Computed values

According to RPBE, the (20-1) Pd<sub>4</sub>AuB surface (C2/c) (remark: on (20−1), S next to Pd, H to Au and Pd) has an energy of H2S's fragments side by side in RPBE of -0.47 eV.